r2SCAN run on MnHfSb2 (manganese hafnium antimonide) (P-3m1, trigonal), (10-10)-oriented surface, thickness t = 13.7 Å finished: magnetization M = 1.00 μB per atom
AM05 run on TiCoPtAl intermetallic (I-4m2, tetragonal) finished: N(E) within ~0.4 eV of E_F = 0.636 states/eV per atom
HISS run on As5BGa2In2 (I-4m2, tetragonal) finished: calculated bandgap = 0.90 eV
HISS run on CNNb2Ta2(11-20) surface (P3m1, trigonal), thickness t = 9.3 Å finished: N(E) within ~0.2 eV of E_F = 0.401 states/eV per atom